First-principles data

At the r²SCAN level, the 90° Shockley partial in GaSb (gallium antimonide) [F-43m] (Burgers vector 1/6⟨112⟩, line along ⟨110⟩, glide plane (111), core structure: glide set, with the single-period reconstruction, dipole array with cores 21 Å apart) (remark: not checked against measurements; the cell has little or no gap, so it may not be converged) shows a length of the most compressed Ga-Sb bond, Sb core of 2.60 Å, a largest Ga–Sb bond distance at the Sb core of 2.76 Å and a d(Sb-Sb) at the Sb core of 3.10 Å.